Calculated properties

With HSE06 hybrid DFT, we obtain for the P_Si–P_Si center in tetragonal HfSiO4 (I4_1/amd) (most stable geometry for each charge state) (remark: the pair may not be bound; not checked against measurements) a (+2/0) charge transition level above the VBM at -1.5% hydrostatic volume change of 5.532 eV, a (+2/0) charge transition level above the VBM at +1.5% hydrostatic volume change of 5.414 eV, an ε(+2/0) − E_VBM at -2% biaxial (001) strain of 5.475 eV, an ε(+2/0) − E_VBM at +2% biaxial (001) strain of 5.462 eV, a thermodynamic transition level (+2/0) relative to the valence band maximum, uniaxial stress along [100] giving -1% strain, energetically preferred orientation of 5.473 eV and a thermodynamic transition level (+2/0) relative to the valence band maximum, uniaxial stress along [100] giving +1% strain, energetically preferred orientation of 5.475 eV.

With HSE06 hybrid DFT, we obtain for Si on Hf's site next to Sn on Hf's site in monoclinic HfO2 (P21/c) (in its lowest form at each charge) (remark: its two charges lie on unlike sites or axes; not checked against measurements) a (0/-2) charge transition level above the VBM at -1.5% hydrostatic volume change of 4.343 eV, a (0/-2) charge transition level above the VBM at +1.5% hydrostatic volume change of 4.128 eV, an ε(0/-2) − E_VBM at -2% biaxial (001) strain of 4.673 eV, an ε(0/-2) − E_VBM at +2% biaxial (001) strain of 3.874 eV, a Fermi level above E_V at which the stable charge state changes between 0 and -2, at -1% strain under uniaxial stress along [100] of 4.359 eV and a Fermi level above E_V at which the stable charge state changes between 0 and -2, at +1% strain under uniaxial stress along [100] of 4.090 eV.

Calculations on an Ag_i center in sapphire (Al2O3) (most stable geometry for each charge state) with HSE06 hybrid DFT (remark: the same atoms are lower as another defect; the supercell may bias an open shell's anisotropy; not checked against measurements) yield a (+2/+1) charge transition level above the VBM at -1.5% hydrostatic volume change of 1.884 eV, a (+2/+1) charge transition level above the VBM at +1.5% hydrostatic volume change of 1.912 eV, an ε(+2/+1) − E_VBM at -2% biaxial (001) strain of 1.863 eV, an ε(+2/+1) − E_VBM at +2% biaxial (001) strain of 1.699 eV, a thermodynamic transition level (+2/+1) relative to the valence band maximum, uniaxial stress along [100] giving -1% strain, energetically preferred orientation of 1.907 eV and a thermodynamic transition level (+2/+1) relative to the valence band maximum, uniaxial stress along [100] giving +1% strain, energetically preferred orientation of 1.876 eV.

With HSE06 hybrid DFT, we obtain for a V_Zn center in sphalerite ZnTe (most stable geometry for each charge state) (remark: not checked against measurements) a (-1/-2) charge transition level above the VBM at -1.5% hydrostatic volume change of 0.453 eV, a (-1/-2) charge transition level above the VBM at +1.5% hydrostatic volume change of 0.462 eV, a charge transition level ε(-1/-2) relative to the VBM at -2% biaxial strain in the (001) plane, most favorable defect orientation of 0.449 eV, a thermodynamic transition level (-1/-2) relative to the valence band maximum, uniaxial stress along [110] giving -1% strain, energetically preferred orientation of 0.438 eV and a thermodynamic transition level (-1/-2) relative to the valence band maximum, uniaxial stress along [110] giving +1% strain, energetically preferred orientation of 0.448 eV.

Calculations on the Ti_Si–N_i center in 4H-SiC (P6_3mc) (most stable geometry for each charge state) with HSE06 hybrid DFT (remark: not checked against measurements) yield a (0/-1) charge transition level above the VBM at -1.5% hydrostatic volume change of 1.469 eV, a (0/-1) charge transition level above the VBM at +1.5% hydrostatic volume change of 1.387 eV, an ε(0/-1) − E_VBM at +2% biaxial (001) strain of 1.823 eV, a thermodynamic transition level (0/-1) relative to the valence band maximum, uniaxial stress along [100] giving -1% strain, energetically preferred orientation of 1.318 eV and a thermodynamic transition level (0/-1) relative to the valence band maximum, uniaxial stress along [100] giving +1% strain, energetically preferred orientation of 1.521 eV.

Calculations on the Ca_Zr–Ge_Zr center in baddeleyite (ZrO2) (most stable geometry for each charge state) with HSE06 hybrid DFT (remark: the pair may not be bound; its two charges lie on unlike sites or axes; not checked against measurements) yield a (-2/-4) charge transition level above the VBM at -1.5% hydrostatic volume change of 4.387 eV, a (-2/-4) charge transition level above the VBM at +1.5% hydrostatic volume change of 4.131 eV, an ε(-2/-4) − E_VBM at -2% biaxial (001) strain of 4.669 eV, an ε(-2/-4) − E_VBM at +2% biaxial (001) strain of 3.893 eV, a Fermi level above E_V at which the stable charge state changes between -2 and -4, at -1% strain under uniaxial stress along [100] of 4.323 eV and a Fermi level above E_V at which the stable charge state changes between -2 and -4, at +1% strain under uniaxial stress along [100] of 4.177 eV.

With HSE06 hybrid DFT, we obtain for Al on C's site next to Mg on C's site in C (Fd-3m) (in its lowest form at each charge) a (+1/0) charge transition level above the VBM at -1.5% hydrostatic volume change of 0.808 eV, a (+1/0) charge transition level above the VBM at +1.5% hydrostatic volume change of 0.848 eV, a charge transition level ε(+1/0) relative to the VBM at -2% biaxial strain in the (001) plane, most favorable defect orientation of 0.559 eV, a charge transition level ε(+1/0) relative to the VBM at +2% biaxial strain in the (001) plane, most favorable defect orientation of 0.567 eV, a thermodynamic transition level (+1/0) relative to the valence band maximum, uniaxial stress along [110] giving -1% strain, energetically preferred orientation of 0.691 eV and a thermodynamic transition level (+1/0) relative to the valence band maximum, uniaxial stress along [110] giving +1% strain, energetically preferred orientation of 0.673 eV.

With HSE06 hybrid DFT, we obtain for the Ga_Si–Ga_Si center in α-quartz SiO2 (P3_221) (most stable geometry for each charge state) (remark: the pair may not be bound; the supercell may bias an open shell's anisotropy; not checked against measurements) a (-1/-2) charge transition level above the VBM at -1.5% hydrostatic volume change of 3.373 eV, a (-1/-2) charge transition level above the VBM at +1.5% hydrostatic volume change of 3.387 eV, an ε(-1/-2) − E_VBM at -2% biaxial (001) strain of 3.371 eV, an ε(-1/-2) − E_VBM at +2% biaxial (001) strain of 3.387 eV, a thermodynamic transition level (-1/-2) relative to the valence band maximum, uniaxial stress along [100] giving -1% strain, energetically preferred orientation of 3.380 eV and a thermodynamic transition level (-1/-2) relative to the valence band maximum, uniaxial stress along [100] giving +1% strain, energetically preferred orientation of 3.374 eV.

With HSE06 hybrid DFT, we obtain for an In_i center in zinc-blende InP (F-43m) (most stable geometry for each charge state) a (+3/+2) charge transition level above the VBM at -1.5% hydrostatic volume change of 0.585 eV, a (+3/+2) charge transition level above the VBM at +1.5% hydrostatic volume change of 0.612 eV, an ε(+3/+2) − E_VBM at -2% biaxial (001) strain of 0.506 eV, an ε(+3/+2) − E_VBM at +2% biaxial (001) strain of 0.487 eV, a Fermi level above E_V at which the stable charge state changes between +3 and +2, at -1% strain under uniaxial stress along [110] of 0.542 eV and a Fermi level above E_V at which the stable charge state changes between +3 and +2, at +1% strain under uniaxial stress along [110] of 0.570 eV.

With HSE06 hybrid DFT, we obtain for the Hf_La–Sr_La center in hexagonal La2O3 (P-3m1) (most stable geometry for each charge state) (remark: the supercell may bias an open shell's anisotropy; unreliable, as a carrier is only weakly bound; not checked against measurements) a (0/-1) charge transition level above the VBM at -1.5% hydrostatic volume change of 4.839 eV, a (0/-1) charge transition level above the VBM at +1.5% hydrostatic volume change of 4.768 eV, an ε(0/-1) − E_VBM at -2% biaxial (001) strain of 4.876 eV, an ε(0/-1) − E_VBM at +2% biaxial (001) strain of 4.619 eV, a thermodynamic transition level (0/-1) relative to the valence band maximum, uniaxial stress along [100] giving -1% strain, energetically preferred orientation of 4.795 eV and a thermodynamic transition level (0/-1) relative to the valence band maximum, uniaxial stress along [100] giving +1% strain, energetically preferred orientation of 4.788 eV.